Calculated properties

antiperovskite Mn3SnN [Pm-3m] was studied in r²SCAN, where its mean on-site force constant Φii of Mn equals 121 N/m, its mean on-site force constant Φii of Sn equals 121 N/m and its mean on-site force constant Φii of N equals 169 N/m. 4H(a)-tantalum(IV) selenide was studied in r²SCAN+rVV10, where its mean on-site force constant Φii of Ta equals 242 N/m. YCrIrO6 [P-31c] was studied in r²SCAN+U, where its mean on-site force constant Φii of Y equals 149 N/m, its mean on-site force constant Φii of Cr equals 322 N/m, its mean on-site force constant Φii of Ir equals 717 N/m and its mean on-site force constant Φii of O equals 212 N/m. CaB4O6F2 [P-1] was studied in r²SCAN, where its mean on-site force constant Φii of Ca equals 117 N/m, its mean on-site force constant Φii of B equals 623 N/m, its mean on-site force constant Φii of O equals 466 N/m and its mean on-site force constant Φii of F equals 175 N/m. SrBiO2I [Cmcm] was studied in r²SCAN, where its mean on-site force constant Φii of Sr equals 100 N/m, its mean on-site force constant Φii of Bi equals 235 N/m, its mean on-site force constant Φii of O equals 144 N/m and its mean on-site force constant Φii of I equals 35 N/m. rhombohedral Ba4Nb2WO12 [R3m, #160] was studied in r²SCAN, where its mean on-site force constant Φii of Ba equals 106 N/m, its mean on-site force constant Φii of Nb equals 503 N/m, its mean on-site force constant Φii of W equals 690 N/m and its mean on-site force constant Φii of O equals 195 N/m. Within r²SCAN, monoclinic sodium zinc orthophosphate [P21/c, #14] is found to have a mean on-site force constant Φii of Na of 58 N/m, a mean on-site force constant Φii of Zn of 192 N/m, a mean on-site force constant Φii of P of 1022 N/m and a mean on-site force constant Φii of O of 345 N/m. Within r²SCAN, orthorhombic SrPdIn2 [Cmcm, #63] is found to have a mean on-site force constant Φii of Sr of 60 N/m, a mean on-site force constant Φii of Pd of 78 N/m and a mean on-site force constant Φii of In of 75 N/m. Within r²SCAN, tetragonal Ag5AuF8 [I-4, #82] is found to have a mean on-site force constant Φii of Ag of 55 N/m, a mean on-site force constant Φii of Au of 489 N/m and a mean on-site force constant Φii of F of 83 N/m. cubic RhSbSe [P213, #198] was studied in r²SCAN, where its mean on-site force constant Φii of Rh equals 223 N/m, its mean on-site force constant Φii of Sb equals 196 N/m and its mean on-site force constant Φii of Se equals 162 N/m. tetragonal SrZnCl4 [I41/a, #88] was studied in r²SCAN+rVV10, where its mean on-site force constant Φii of Sr equals 74 N/m, its mean on-site force constant Φii of Zn equals 118 N/m and its mean on-site force constant Φii of Cl equals 72 N/m. Within r²SCAN, rhombohedral Cu4SnP10 [R3m, #160] is found to have a mean on-site force constant Φii of Cu of 113 N/m, a mean on-site force constant Φii of Sn of 76 N/m and a mean on-site force constant Φii of P of 230 N/m. Within r²SCAN, SrCaCu2F8 [I-4] is found to have a mean on-site force constant Φii of Sr of 143 N/m, a mean on-site force constant Φii of Ca of 132 N/m, a mean on-site force constant Φii of Cu of 222 N/m and a mean on-site force constant Φii of F of 104 N/m. Within r²SCAN, monoclinic Gd2ZnO4 [C2/m, #12] is found to have a mean on-site force constant Φii of Gd of 240 N/m, a mean on-site force constant Φii of Zn of 195 N/m and a mean on-site force constant Φii of O of 167 N/m. tetragonal BaAl4Sb2O12 [I4/m, #87] was studied in r²SCAN, where its mean on-site force constant Φii of Ba equals 77 N/m, its mean on-site force constant Φii of Al equals 318 N/m, its mean on-site force constant Φii of Sb equals 654 N/m and its mean on-site force constant Φii of O equals 270 N/m. tetragonal HfV2Ga4 [I4/mmm, #139] was studied in r²SCAN, where its mean on-site force constant Φii of Hf equals 147 N/m, its mean on-site force constant Φii of V equals 180 N/m and its mean on-site force constant Φii of Ga equals 145 N/m. Within r²SCAN, HP-potassium triborate is found to have a mean on-site force constant Φii of K of 42 N/m, a mean on-site force constant Φii of B of 571 N/m and a mean on-site force constant Φii of O of 438 N/m. Within r²SCAN, KPdZrF7 [Pnna] is found to have a mean on-site force constant Φii of K of 32 N/m, a mean on-site force constant Φii of Pd of 225 N/m, a mean on-site force constant Φii of Zr of 448 N/m and a mean on-site force constant Φii of F of 116 N/m. monoclinic LaZnF5 [C2/c, #15] was studied in r²SCAN, where its mean on-site force constant Φii of La equals 232 N/m, its mean on-site force constant Φii of Zn equals 178 N/m and its mean on-site force constant Φii of F equals 89 N/m. CuCrSe2 [R3m] was studied in r²SCAN, where its mean on-site force constant Φii of Cu equals 66 N/m, its mean on-site force constant Φii of Cr equals 148 N/m and its mean on-site force constant Φii of Se equals 134 N/m. Mg7Si2O8(OH)6 phase A was studied in r²SCAN, where its mean on-site force constant Φii of Mg equals 183 N/m, its mean on-site force constant Φii of H equals 272 N/m, its mean on-site force constant Φii of Si equals 727 N/m and its mean on-site force constant Φii of O equals 333 N/m. hexagonal Mo2SeS3 [P-6m2, #187] was studied in r²SCAN+rVV10, where its mean on-site force constant Φii of Mo equals 401 N/m, its mean on-site force constant Φii of Se equals 204 N/m and its mean on-site force constant Φii of S equals 204 N/m. tetragonal AlCrMoO6 [P42nm, #102] was studied in r²SCAN+U, where its mean on-site force constant Φii of Al equals 276 N/m, its mean on-site force constant Φii of Cr equals 344 N/m, its mean on-site force constant Φii of Mo equals 537 N/m and its mean on-site force constant Φii of O equals 251 N/m. Within r²SCAN, hexagonal Ba3GdRu2O9 [P63/mmc, #194] is found to have a mean on-site force constant Φii of Ba of 73 N/m, a mean on-site force constant Φii of Gd of 248 N/m, a mean on-site force constant Φii of Ru of 557 N/m and a mean on-site force constant Φii of O of 165 N/m. MnGa2O4 [Fd-3m] was studied in r²SCAN+U, where its mean on-site force constant Φii of Mn equals 182 N/m, its mean on-site force constant Φii of Ga equals 273 N/m and its mean on-site force constant Φii of O equals 220 N/m. monoclinic BaSe2F10 [C2/c, #15] was studied in r²SCAN+rVV10, where its mean on-site force constant Φii of Ba equals 91 N/m, its mean on-site force constant Φii of Se equals 492 N/m and its mean on-site force constant Φii of F equals 129 N/m. Within r²SCAN+rVV10, orthorhombic CsErSiS4 [P212121, #19] is found to have a mean on-site force constant Φii of Cs of 29 N/m, a mean on-site force constant Φii of Er of 128 N/m, a mean on-site force constant Φii of Si of 327 N/m and a mean on-site force constant Φii of S of 145 N/m. KSbB2O6 [Cc] was studied in r²SCAN, where its mean on-site force constant Φii of K equals 39 N/m, its mean on-site force constant Φii of Sb equals 615 N/m, its mean on-site force constant Φii of B equals 647 N/m and its mean on-site force constant Φii of O equals 361 N/m. AgCuIn2S4 [I-42m] was studied in r²SCAN, where its mean on-site force constant Φii of Ag equals 47 N/m, its mean on-site force constant Φii of Cu equals 59 N/m, its mean on-site force constant Φii of In equals 148 N/m and its mean on-site force constant Φii of S equals 134 N/m. monoclinic vanadium dioxide fluoride [Cc, #9] was studied in r²SCAN, where its mean on-site force constant Φii of V equals 611 N/m, its mean on-site force constant Φii of O equals 278 N/m and its mean on-site force constant Φii of F equals 123 N/m. Within r²SCAN+rVV10, K6CdTe4 [P63mc] is found to have a mean on-site force constant Φii of K of 27 N/m, a mean on-site force constant Φii of Cd of 71 N/m and a mean on-site force constant Φii of Te of 55 N/m. orthorhombic trinickel bis(arsenate) was studied in r²SCAN+U, where its mean on-site force constant Φii of Ni equals 206 N/m, its mean on-site force constant Φii of As equals 724 N/m and its mean on-site force constant Φii of O equals 264 N/m.